Compound, Space group, System, Theory, Specific surface energy [J/m^2]
W2MoSi6(001) slab, Immm, slab thickness = 14.5 Å, PBE, 2.69